Computed values

Formula & Symmetry & Case & experimental value & Method & Remark & Result \\
\hline
C1 Nb1 Ta1 & P3m1 & lead-for-tantalum substitution, dopant: Pb, 16.7% & - & GGA-PBEsol & - & cell parameter a 3.115 Å; unit-cell parameter c 5.026 Å; average distance from the dopant site to its 3 nearest neighbors 2.603 Å; volume change per atom 2.704 % \\
BiSbTe3 & P2/m & sheet, 3 layers & - & PBE+D3 & - & calculated bandgap energy 0.34 eV \\
Ge1 O4 Sn1 (100) & P4̄2₁m & t_film = 9.2 Å & - & RPBE & - & calculated direct gap Eg,dir 1.774 eV \\
Al1 In1 Sb2 & P4̄m2 & lead-for-aluminum substitution, biaxial ε∥ = +1% on (001), 12.5% Pb & - & GGA-PBEsol & - & cell parameter a 4.526 Å; unit-cell parameter c 6.385 Å; average distance from the dopant site to its 4 nearest neighbors 2.936 Å; volume change per atom 1.932 % \\
Ir1 O4 W1 & Cmmm & - & - & r2SCAN meta-GGA & doubtful: it includes the strain energy of another functional's geometry & E_f -1.52 eV/atom \\
Nb1 O8 Ti3 & Pmm2 & - & - & LAK & - & near-Fermi-level density of states (DOS, window half-width ≈ 0.4 eV) 0.332 states/eV per atom \\
Al2 In4 N5 P1 & Cm & - & - & r2SCAN+D3(BJ) & - & near-Fermi-level density of states (DOS, window half-width ≈ 0.4 eV) 0.054 states/eV per atom \\
Al3 As4 In2 Sb1 & R3m & - & - & GGA-PBE & - & calculated bandgap energy 0.15 eV \\
Ti3GaAl2 & - & (001) film, about 14 Å thick ({101} on the underlying tetragonal axes), with Sn for the outermost Al & - & rSCAN & - & near-Fermi-level density of states (DOS, window half-width ≈ 0.2 eV) 0.774 states/eV per atom \\
rock-salt PbSe & Fm-3m & (110) surface, 4.3 Å film & - & PET-MAD-S 1.6 (machine-learned potential) & - & surface energy 0.22 J m⁻² \\
Nb1 S2 Te2 W1 & P3m1 & - & - & PBE+D3(BJ) & doubtful: the average over energy may be far from the value at the Fermi level itself, and can even change the other way & near-Fermi-level density of states (DOS, window half-width ≈ 0.4 eV) 0.463 states/eV per atom \\
Ge2 Si4 Ta1 W2 & Cm & - & - & GGA-PBEsol & - & cell parameter a 12.24 Å; unit-cell parameter b 4.605 Å; unit-cell parameter c 4.636 Å; volumetric mass density 10.45 g/cm^3; mean NN distance 2.642 Å; β (conventional cell) 101.3 deg \\
cubic SrTiO3 & Pm-3m & neutral Ti-on-Sr antisite, 35-atom cell, from the pure elements & - & MACE-MPA-0+D3(BJ) (machine-learned potential) & - & formation energy E_f 4.80 eV \\
hcp Cd & P63/mmc & (0001) surface, 10.6 Å film & Cd (phase not stated): mean surface energy 0.67 J/m² (573 K) & PET-OMat-S (machine-learned potential) & - & surface energy 0.26 J m⁻² \\
Al3 Zn2 & P1̄ & - & - & GGA-PBEsol & - & cell parameter a 2.769 Å; unit-cell parameter b 4.899 Å; unit-cell parameter c 6.210 Å; volumetric mass density 4.519 g/cm^3; mean NN distance 2.755 Å; average distance between Zn and its 12 nearest neighbours 2.797 Å \\
S2 Se2 Ti1 Zr1 & Pm & 2D form, 1 layer thick & - & PBE+D3(BJ) & doubtful & near-Fermi-level density of states (DOS, window half-width ≈ 0.2 eV) 0.121 states/eV per atom \\